Computed values

GGA-PBEsol gives ZrIn (Cmcm, #63) a shear modulus of 42 GPa and an elastic modulus of 111 GPa.
r2SCAN+D3 gives CoSbSe (Pmn2$_{1}$, #31) a shear modulus of 81 GPa and an elastic modulus of 197 GPa.
HSE gives Hf3GeO2(AsO4)4 (Cm) a computed band gap of 4.88 eV.
r2SCAN+rVV10, against HSE06's band edges predicts that the point defect H$_{\mathrm{i}}$ in wurtzite BP has a donor level below the CBM of 0.91 eV, an acceptor level above the VBM of 0.78 eV, an energy separation between the deepest defect level and the nearest band edge of 0.78 eV and a formation energy of H_i⁺ at the VBM of 2.63 eV.
HSE06+D3 predicts that Ag2HgI4 (P2/m) has a formation enthalpy of -0.29 eV/atom.
HSE gives BaNb$_{2}$O$_{6}$ (P-3c1, #165) a magnetic moment per atom of 0.00 μB/atom.
r²SCAN predicts that D019 Co$_{3}$Pt (P6$_{3}$/mmc, #194) has a maximum atomic magnetic moment μ$_{max}$ of 2.04 μ_B, a net magnetization of 1.47 T, an unsigned degree of spin polarisation at E$_{F}$ of 43 % and a FM stabilisation energy against the most favourable competing order of 98 meV per magnetic atom. When it is measured, the saturation magnetisation is 1.382 T (hexagonal).
r²SCAN predicts that Ti$_{4}$MoB$_{2}$HTe (P4/mbm, #127) has a cell volume per atom of 12.9 A^3/atom.